Computed values

crystal	case	method	remark	result
OH-terminated α-cristobalite SiO<sub>2</sub>(101) with 4.9 single Si-OH groups per nm²	band of the umbrella of CH3 bonded to C (mixed with the wag of CH2 bonded to C and N; 3 modes per cell) at the reacting site after the step O-SiMe3* + SiH2(NEt2)2 → O-SiH2(NEt2)* + SiMe3(NEt2) (earlier: SiMe3(NMe2) binds at O-H and loses NMe2 as HNMe2), in-plane cell area of 1.6 nm²	DFT-PBEsol	not checked against measurements; the product may have lower forms; rough, from few k-points	sum of the two in-plane components of the infrared intensity per cell 28 km/mol
(0001)-oriented SiC (4H polytype) with one OH bonded to each uppermost silicon atom	band of the O-H stretch of hydrogen-bonded OH bonded to Si (the 3rd highest in wavenumber of 3 such; one mode per cell) at the reacting site after the step O-H* + HfCl4 → O-HfCl3* + HCl, in-plane cell area of 1.0 nm²	rev-vdW-DF2	not checked against measurements; an idealized termination; the product may have lower forms	I<sub>IR</sub> per cell (E ⊥ surface) 200 km/mol
Mo(110) with no preadsorbed species	band of the skeletal bend at CH bonded to two C and two Mo (2 modes per cell) at the reacting site after the step RuCp2 → Ru(C5H5)* + C5H5*, in-plane cell area of 1.1 nm²	rev-vdW-DF2	not checked against measurements; the product may have lower forms	I<sub>IR</sub> per cell (E ⊥ surface) 0.1 km/mol
bare Si(100), with buckled dimers (p(2×2))	band of the antisymmetric Hf-Cl stretch of Cl bonded to Hf (mixed with the motion of the slab's own bonds; one mode per cell) at the reacting site after the step HfCl3* → HfCl2* + Cl* (earlier: HfCl4 dissociates at its bond to Cl), 1.2 nm² cell	DFT-PBEsol	not checked against measurements; the product may have lower forms; less sure, as it couples to atoms that were held	I<sub>IR</sub> per cell (E ⊥ surface) 5.4 km/mol
otherwise hydrogen-terminated Ge(110) surface	band of the bend of GeH bonded to three Ge (2 modes per cell) beside the reacting site before the step SiH3CH3(g) → SiH2CH3* + H* (at two bonded surface atoms (bare Ge and bare Ge)), in-plane cell area of 1.4 nm²	rev-vdW-DF2	not checked against measurements	I<sub>IR</sub> per cell (E ⊥ surface) 1.6 km/mol
(0001) surface of β-Si<sub>3</sub>N<sub>4</sub> bearing 6.0 NH<sub>2</sub> and 6.0 NH per square nanometer	band of the Si-N stretch of NH2 bonded to Hf and Si (one mode per cell) at the reacting site before the step N-Hf(NH2)(NMe2)2* + NH3 → N-Hf(NH2)2(NMe2)* + HNMe2 (earlier: Hf(NMe2)4 binds at N-H and loses NMe2 as HNMe2, then NH3 replaces the grafted group's NMe2 with NH2, releasing HNMe2), in-plane cell area of 1.5 nm²	rev-vdW-DF2	not checked against measurements	I<sub>IR</sub> per cell (E ⊥ surface) 35 km/mol
amorphous InGaZnO<sub>4</sub> with 6.9 OH/nm²	band of the umbrella of CH3 bonded to Si (2 modes per cell) at the reacting site before the step O-H* + O-SiMe2(NMe2)* → (O)2SiMe2* + HNMe2 (earlier: SiMe2(NMe2)2 binds at O-H and loses NMe2 as HNMe2), in-plane cell area of 1.2 nm²	DFT-PBEsol	not checked against measurements; one small patch, and a learned potential made the glass; rough, from few k-points	sum of the two in-plane components of the infrared intensity per cell 94 km/mol
bare Ru(0001)	band of the skeletal bend at C bonded to two C, O and Ru (mixed with the skeletal bend at C bonded to two C and O; the 3rd highest in wavenumber of 4 such; one mode per cell) at the reacting site after the step Cu(acac)2 → Cu(acac)* + acac*, 1.0 nm² cell	r2SCAN+rVV10	not checked against measurements; the product may have lower forms	I<sub>IR</sub> per cell (E ⊥ surface) 0.0 km/mol
hydroxylated monoclinic HfO<sub>2</sub>(-111) slab carrying 2.3 bridging and 2.3 terminal OH groups per square nanometer	band of the twist of CH2 bonded to C and Si (mixed with the rock of CH3 bonded to C; the lower in wavenumber of 2 such; one mode per cell) at the reacting site after the step O-H* + Si(nPr)Cl3 → O-Si(nPr)Cl2* + HCl, in-plane cell area of 1.3 nm²	DFT-PBEsol	not checked against measurements; the product may have lower forms	I<sub>IR</sub> per cell (E ⊥ surface) 0.0 km/mol
clean Si<sub>0.5</sub>Ge<sub>0.5</sub>(001)(2×1)	band of the Si-Si stretch of SiH2 bonded to C and Si (mixed with the motion of the slab's own bonds; one mode per cell) at the reacting site after the step SiH3CH3(g) → SiH2CH3* + H* (at the two atoms of one dimer (bare Si and bare Si)), in-plane cell area of 2.5 nm²	DFT-PBEsol	not checked against measurements; the product may have lower forms	I<sub>IR</sub> per cell (E ⊥ surface) 0.6 km/mol
Rh(111) with no preadsorbed species	band of the antisymmetric C-H stretch of CH3 bonded to C (mixed with the symmetric C-H stretch of CH2 bonded to C and Rh; the 2nd highest in wavenumber of 3 such; one mode per cell) at the reacting site after the step ZnEt2 → ZnEt* + Et*, in-plane cell area of 1.0 nm²	rev-vdW-DF2	not checked against measurements; the product may have lower forms	I<sub>IR</sub> per cell (E ⊥ surface) 5.9 km/mol
GaN(10-10) passivated with one NH<sub>2</sub> group on every outermost Ga and one H atom on every outermost N	band of the bend of NH bonded to Ga and Si (the higher in wavenumber of 2 such; one mode per cell) at the reacting site after the step N-H* + SiMe3(NMe2) → N-SiMe3* + HNMe2, in-plane cell area of 1.0 nm²	rev-vdW-DF2	not checked against measurements; the product may have lower forms	I<sub>IR</sub> per cell (E ⊥ surface) 25 km/mol
W(110) with no preadsorbed species	band of the bend of CH bonded to two C and W (mixed with the C-C stretch of CH bonded to two C and W; the 7th highest in wavenumber of 7 such; 3 modes per cell) at the reacting site after the step aniline → NHPh* + H* (aniline dissociates at a bond to H), in-plane cell area of 1.1 nm²	rev-vdW-DF2	not checked against measurements; the product may have lower forms	I<sub>IR</sub> per cell (E ⊥ surface) 4.8 km/mol
hydroxylated (-111)-oriented monoclinic ZrO<sub>2</sub> surface with 4.5 × 10¹⁴ bridging OH/cm²	band of the Hf-O stretch of O bonded to Hf and three Zr (mixed with the Zr-O stretch of O bonded to Hf and three Zr; Hf-O stretch of OH bonded to Hf and two Zr; one mode per cell) at the reacting site after the step O-HfCl3* + H2O → O-HfCl2(OH)* + HCl (earlier: HfCl4 binds at O-H and loses Cl as HCl), in-plane cell area of 1.3 nm²	r2SCAN+rVV10	not checked against measurements; the product may have lower forms; less sure, as it couples to atoms that were held	I<sub>IR</sub> per cell (E ⊥ surface) 2.9 km/mol
clean Si<sub>0.75</sub>Ge<sub>0.25</sub>(001)(2×1)	band of the symmetric Si-H stretch of SiH3 bonded to Si (one mode per cell) at the reacting site after the step SiH4(g) → SiH3* + H* (at the two atoms of one dimer (bare Si and bare Si)), in-plane cell area of 2.4 nm²	r2SCAN+rVV10	not checked against measurements; the product may have lower forms	I<sub>IR</sub> per cell (E ⊥ surface) 4.9 km/mol
bare (010) surface of β-Ga<sub>2</sub>O<sub>3</sub>	band of the rock of CH3 bonded to Si (mixed with the antisymmetric Si-C stretch of CH3 bonded to Si; the 3rd highest in wavenumber of 3 such; 2 modes per cell) at the reacting site after the step SiMe3(NMe2) → SiMe3* + NMe2*, in-plane cell area of 1.4 nm²	DFT-PBEsol	not checked against measurements; the product may have lower forms	I<sub>IR</sub> per cell (E ⊥ surface) 1.1 km/mol
bare TiN(100)	band of the antisymmetric Ti-N stretch of N bonded to Mo and five Ti (the lower in wavenumber of 2 such; one mode per cell) at the reacting site after the step MoO2Cl2 → MoO2Cl* + Cl*, in-plane cell area of 1.2 nm²	rev-vdW-DF2	not checked against measurements; the product may have lower forms	I<sub>IR</sub> per cell (E ⊥ surface) 0.0 km/mol
hydroxylated hexagonal La2O3(0001), with 10.0 OH per nm²	band of the O-H stretch of weakly hydrogen-bonded OH bonded to three La (the lower in wavenumber of 2 such; one mode per cell) at the reacting site before the step O-HfCl3* + H2O → O-HfCl2(OH)* + HCl (earlier: HfCl4 binds at O-H and loses Cl as HCl), 1.2 nm² cell	r2SCAN+rVV10	not checked against measurements; one of several forms of this termination	I<sub>IR</sub> per cell (E ⊥ surface) 27 km/mol
bare AlN(10-10)	band of the rock of CH3 bonded to N (mixed with the antisymmetric N-C stretch of CH3 bonded to N; the lower in wavenumber of 2 such; 12 modes per cell) at the reacting site after the step Hf(NMe2)4 → Hf(NMe2)3* + NMe2*, 0.9 nm² cell	DFT-PBEsol	not checked against measurements; the product may have lower forms; rough, from few k-points	sum of the two in-plane components of the infrared intensity per cell 350 km/mol
Ir(111) with no preadsorbed species	band of the symmetric C-H stretch of CH3 bonded to C (the higher in wavenumber of 2 such; one mode per cell) at the reacting site before the step ZnEt* → Zn* + Et* (earlier: ZnEt2 dissociates at its bond to Et), in-plane cell area of 1.0 nm²	rev-vdW-DF2	not checked against measurements	I<sub>IR</sub> per cell (E ⊥ surface) 3.6 km/mol